Formula & Space group & Functional & Result \\
\hline
In2Ag9Ba3 & Immm & r²SCAN & width of hyperbolic range 0.00 eV; mean interband ε2 from 800 to 2500 nm 42 \\
Al3Rh4Cr & Pmmm & r²SCAN & electrons per atom (filled shells, Cr 3d) 4.8; band centre from the Fermi level (filled shells, Cr 3d) -2.17 eV; electrons per atom (filled shells, Rh 4d) 8.5; band centre from the Fermi level (filled shells, Rh 4d) -3.24 eV; electrons per atom (filled shells, Al 3p) 2.1; band centre from the Fermi level (filled shells, Al 3p) -4.42 eV \\
Ni8As2P & Immm & r²SCAN & formation energy -0.2 eV per atom \\
Au2SiTe3 & Imm2 & r²SCAN+rVV10 & reflectance (450 nm) 35 %; reflectance (550 nm) 35 %; reflectance (633 nm) 37 %; reflectance (650 nm) 37 % \\
NiMgSrGe2 & I-4m2 & r²SCAN & mean Bader basin volume (Sr) 18.5 Å³; mean Bader basin volume (Mg) 6.1 Å³; mean Bader basin volume (Ni) 18.6 Å³; mean Bader basin volume (Ge) 27.9 Å³ \\
PbGa2I2Br2 & C2/m & HSE & calculated least direct gap 2.88 eV; calculated band gap with spin-orbit coupling 2.44 eV; calculated least direct gap with spin-orbit coupling 2.50 eV \\
TiNaO2 & C2/m & r²SCAN+U shifted to the HSE06 gap & refractive index at 589 nm (nearly perpendicular to the ab plane) 1.90; refractive index at 589 nm (at 8° from a) 2.14; refractive index at 589 nm (along b) 2.27 \\
Rh2Y5Ge & I4/mcm & r²SCAN & mean Bader charge (Y) 1.41 e; mean Bader charge (Rh) -2.30 e; mean Bader charge (Ge) -2.35 e \\
PaLi2GeSe4 & P2/m & HSE & sizes of the largest moments within atomic spheres (Pa) 0.94 μB \\
Ca5Pb3 & P63mc & r²SCAN & mean Bader basin volume (Ca) 17.5 Å³; mean Bader basin volume (Pb) 59.6 Å³ \\
In2Mg2Ca2Sr & R-3m & r²SCAN & bulk modulus 29 GPa \\
NaSrSn2 & Cmcm & r²SCAN & nearest neighbours (Sn–Sn) 2.86 Å; nearest neighbours (Na–Sn) 3.33 Å; nearest neighbours (Sr–Sn) 3.44 Å \\
UY3Rb4Te8 & R-3m & r²SCAN+rVV10 & electron density of states mass 0.82 m_e; effective density of conduction states at 300 K 1.9e+19 per cm³; distance to the next conduction band of its spin 0.00 eV; distance to the conduction bottom of the other spin 0.10 eV; hole mass 8.9 m_e; hole density of states mass 4.0 m_e \\
OsWV2 & Fm-3m & r²SCAN & calculated band gap 0.0 eV \\
Pd12ZnAl3 & P4/mmm & r²SCAN & states at the Fermi level per eV per atom of its element (Pd 4d) 0.84; states at the Fermi level per eV per atom of its element (Zn 3d) 0.015; states at the Fermi level per eV per atom of its element (Al 3p) 0.13 \\
U2FeS5 & C2/c & r²SCAN & largest spin moment within a sphere 3.41 μB; mean spin splitting in the top 1 eV of filled states 0.042 eV; mean spin splitting in the bottom 1 eV of empty states 0.028 eV; best other order less best altermagnet 2.8 meV per magnetic atom \\
Sn4Pd3RhSr2 & P-4m2 & r²SCAN & permittivity at 633 nm (ε1) -9.9; permittivity at 633 nm (ε2) 11 \\
Na5Pr4Ge4O16F & I-4 & r²SCAN & nearest neighbours (Ge–O) 1.75 Å; nearest neighbours (Pr–O) 2.36 Å; nearest neighbours (Na–O) 2.39 Å; nearest neighbours (Pr–F) 2.62 Å \\
KRb5O3 & P2/m & r²SCAN+rVV10 shifted to the HSE06 gap & onset of direct absorption at 1 per μm 3.51 eV; calculated onset above band gap 0.72 eV; onset of direct absorption at 10 per μm 3.94 eV; direct absorption at 589 nm 0.00 per μm; efficiency of an ideal solar cell 0.5 μm thick by direct absorption 1.0 % \\
Zr5SbP2 & I4/mcm & r²SCAN & electrons per atom (filled shells, P 3p) 3.6; band centre from the Fermi level (filled shells, P 3p) -4.13 eV \\
Sc2Fe3Ru & R-3m & r²SCAN & colour CIELAB (L*) 80; colour CIELAB (a*) 4; colour CIELAB (b*) 2; colour CIELAB (C*) 4 \\
In3PtLi3O8 & R-3m & r²SCAN & energy above hull 35 meV/atom; cohesive energy 4.39 eV/atom; density 6.68 g/cm³; formation energy with spin-orbit coupling -1.704 eV/atom \\
FeK3O3 & C2/m & r²SCAN+U shifted to the HSE06 gap & onset of direct absorption at 1 per μm 3.84 eV; calculated onset above band gap 0.19 eV; onset of direct absorption at 10 per μm 4.32 eV; direct absorption at 589 nm 0.00 per μm; efficiency of an ideal solar cell 0.5 μm thick by direct absorption 0.4 % \\
ScY6S8 & Fm-3m & r²SCAN & states at the Fermi level per eV per atom of its element (Y 4d) 0.57; states at the Fermi level per eV per atom of its element (Sc 3d) 1.12; states at the Fermi level per eV per atom of its element (S 3p) 0.060 \\